Formula; Symmetry; System; Theory; Remark; Result; experiment
Y6Ge2Se3S; P-1; neutral Y vacancy (next to 1 Ge, 2 S and 3 Se), 36-atom cell; HSE; -; density of states within about 0.4 eV of the Fermi level 0.190 states/eV per atom; -
YSc5Rh3Pd3; Imm2, #44; -; GGA-PBEsol; -; bulk modulus 131 GPa; -
Ba2Au3Ge; Pmm2, #25; -; PET-OMAD-S (machine-learned potential); -; "shear modulus (Hill average) 18.02 GPa; Young's modulus (Hill average) 48.22 GPa; Poisson's ratio (Hill average) 0.338"; -
In2Si2Te5S; -; 2D sheet; r²SCAN; doubtful; electron affinity 4.51 eV; -
YPd2ZnGa2; P-3m1, #164; (11-20) surface, 8.5 Å slab; r²SCAN; -; work function 4.29 eV; -
Pd5SnTe2; I4/mmm; sheet, 1 layer; r²SCAN+D3(BJ); -; cleavage energy 0.66 J/m2; -
Ti5In2; C2/m, #12; Tl-for-In substitution (TlIn), 1 of 8 replaced; GAM; -; density of states within about 0.4 eV of the Fermi level 1.182 states/eV per atom; -
Au5Ag4In3; Cm; neutral In vacancy (next to 3 Ag, 3 Au and 6 In), 36-atom cell, from the pure elements; r²SCAN+SOC; doubtful: it includes the strain energy of another functional's geometry; defect formation energy 0.64 eV; -
Hf2Zr3SSe9; Cm, #8; -; rev-vdW-DF2; -; energy of formation -1.39 eV/atom; -
Ta2O5; Cmmm, #65; Bi-for-Ta substitution (BiTa), 12.5% Bi doping; HISS+SOC; -; "theoretical widest gap near the Fermi level 3.879 eV; theoretical gap between filled and empty levels 3.879 eV"; undoped Ta2O5 (phase not stated): band gap = 3.9 eV
Hf3C2Si; P63/mmc, #194; Mo-for-Hf substitution (MoHf) (3-fold site), 1 of 18 replaced; HSE; doubtful: it includes the strain energy of another functional's geometry; substitution energy 1.65 eV; -
RhPdCuAl; F-43m, #216; neutral Cu-on-Al antisite (CuAl), supercell of 32 atoms; N12; -; density of states within about 0.4 eV of the Fermi level 0.502 states/eV per atom; -
TbNi2Ge2; I4/mmm; (100) surface, 8.0 Å film; GGA-PBEsol; -; "density of states within about 0.2 eV of the Fermi level 1.984 states/eV per atom; spin polarisation near the Fermi level -65.98 %; largest spin moment on one atom 5.845 μB"; -
Ni2AgSi; P4/mmm, #123; -; SevenNet-l3i5 (machine-learned potential); -; "shear modulus (Hill average) 42.69 GPa; Young's modulus (Hill average) 112.1 GPa; elastic constant C11 195.6 GPa; elastic constant C12 115.7 GPa; elastic constant C13 70.21 GPa; elastic constant C33 94.78 GPa"; -
VPdTe4; Cm, #8; 2D sheet, 2-layer; MS0; doubtful; work function 4.74 eV; -
Cs3Li3As2; R-3m, #166; Sn-for-As substitution (SnAs), 1 of 8 replaced; r²SCAN50; -; "net spin moment of the cell 1 μB; largest spin moment on one atom 0.297 μB"; -
Hf2ZrS2Se4; -; neutral Hf vacancy defect (VHf) in a sheet, 27-atom cell, μi = μi(pure element); r²SCAN+SOC; doubtful: it includes the strain energy of another functional's geometry; defect formation energy 8.26 eV; -
NbCr; Pm-3m, #221; -; r²SCAN+rVV10; -; volume 14.6 Å³/atom; -
HfCo4As2; P42/mnm, #136; Ga-for-As substitution (GaAs), 1 of 8 replaced; GGA-PBEsol; -; "density of states within about 0.4 eV of the Fermi level 1.067 states/eV per atom; spin polarisation near the Fermi level -17.30 %; net spin moment of the cell 9.127 μB; largest spin moment on one atom 0.668 μB"; -
Co4In4Sn2BiSb; Pm; -; GGA-PBEsol; -; energy of formation 0.01 eV/atom; -
Mo3WSeS7; Cm, #8; -; MACE-MPA-0+D3(BJ) (machine-learned potential); -; energy of formation -0.94 eV/atom; -
MoSi3C4; Cm, #8; (010) surface, 7.7 Å slab; GGA-PBEsol; -; surface energy 2.24 J/m2; -
Y2RhAl4Ge2; I4/mmm, #139; -; r²SCAN+SOC; -; density of states within about 0.2 eV of the Fermi level 0.242 states/eV per atom; -
anticotunnite Li2S; -; (010) surface, 5.6 Å slab; rSCAN; -; electron affinity 1.98 eV; -
Sn2GeSi; Pm, #6; Bi-for-Sn substitution (BiSn) (site 4 of 6), 1 of 12 replaced; vdW-DF3-opt1; doubtful: it includes the strain energy of another functional's geometry; substitution energy 0.73 eV; -
Ti2VMo5N4; Pmm2, #25; neutral Ti vacancy defect (Va_Ti) (site 1 of 2), supercell of 24 atoms; DFT-LDA; -; density of states within about 0.4 eV of the Fermi level 0.585 states/eV per atom; -
HfZr2Se2Te4; Cm; sheet, 1 layer; r²SCAN; doubtful: the gap is so narrow that the bands may be crossed or inverted; theoretical smallest direct gap 0.220 eV; -
TiMoCu; P4/nmm, #129; (100) surface, 4.7 Å slab; MACE-MPA-0 (machine-learned potential); -; surface energy 2.33 J/m2; -
Zr4Ti3SnO16; Pmm2, #25; -; HSE; -; volume 11.8 Å³/atom; -
Pd8Te; -; thin film exposing the (110) face, ≈12 Å thick, Pd → Ni substitution at the outermost Pd sites; r²SCAN; -; "density of states within about 0.2 eV of the Fermi level 0.993 states/eV per atom; spin polarisation near the Fermi level -45.91 %; largest spin moment on one atom 0.638 μB"; -
Y2Al3Si2; C2/m, #12; Hf-for-Y substitution (HfY), 1 of 8 replaced; GGA-PBEsol; -; density of states within about 0.4 eV of the Fermi level 0.276 states/eV per atom; -
TiP2S6; R3, #146; neutral Li in an interstitial position (Li_i), supercell of 36 atoms; DFT-LDA; -; "net spin moment of the cell 0.955 μB; largest spin moment on one atom 0.232 μB"; -